Calculated properties

According to GGA-PBEsol, PtPd2Cu (P4/mmm) has a C13 of 195.3 GPa, a C33 of 273.4 GPa, a C44 of 97.68 GPa, a ħω_p (directional average) of 6.765 eV, a ħω_p,ab of 6.613 eV and a Drude plasma energy ħω_p along the c axis of 7.060 eV.
According to optB88-vdW, Sc₂PdCu (P4/mmm, no. 123) has a C13 of 82.67 GPa, a C33 of 142.0 GPa, a C44 of 45.69 GPa, an isotropic Poisson ratio (VRH) of 0.333, a longitudinal sound speed in the polycrystalline material of 5.012 km s⁻¹ and a S-wave velocity of the polycrystalline material of 2.507 km s⁻¹.
According to GGA-PBEsol, HfRh₂Pt (P4/mmm, no. 123) has a C13 of 185.6 GPa, a C33 of 384.9 GPa, a C44 of 173.3 GPa, an isotropic Poisson ratio (VRH) of 0.265, a longitudinal sound speed in the polycrystalline material of 5.257 km s⁻¹ and a S-wave velocity of the polycrystalline material of 2.972 km s⁻¹.
According to PBEsol+D4, CsRbH₂ (R3m, no. 160) has a C13 of 4.64 GPa, a C33 of 30.46 GPa, a C44 of 8.10 GPa, an isotropic Poisson ratio (VRH) of 0.230, a longitudinal sound speed in the polycrystalline material of 2.559 km s⁻¹ and a S-wave velocity of the polycrystalline material of 1.516 km s⁻¹.
At the GGA-PBEsol level, HfTiTaPd (P4mm, no. 99) shows a C13 of 138.7 GPa, a C33 of 190.8 GPa, a C44 of 79.17 GPa, a ħω_p (directional average) of 5.178 eV, a ħω_p,ab of 5.717 eV and a ρ_0λ averaged over transport directions of 8.635 10⁻¹⁶ Ω m².
According to GGA-PBEsol, YCuP₂ (I4̄m2, no. 119) has a C13 of 65.91 GPa, a C33 of 171.3 GPa, a C44 of 80.71 GPa, a ħω_p (directional average) of 3.491 eV, a ħω_p,ab of 3.641 eV and a Drude plasma energy ħω_p along the c axis of 3.171 eV.
At the GGA-PBEsol level, WPt₂Ni (I4̄m2, no. 119) shows a C13 of 236.6 GPa, a C33 of 418.4 GPa, a C44 of 153.2 GPa, a ħω_p (directional average) of 4.732 eV, a ħω_p,ab of 5.348 eV and a Drude plasma energy ħω_p along the c axis of 3.159 eV.
At the GGA-PBEsol level, RbClF₆ (R3̄m, no. 166) shows a C13 of 6.56 GPa, a C33 of 33.27 GPa, a C44 of 3.84 GPa, an isotropic Poisson ratio (VRH) of 0.318, a longitudinal sound speed in the polycrystalline material of 2.637 km s⁻¹ and a S-wave velocity of the polycrystalline material of 1.363 km s⁻¹.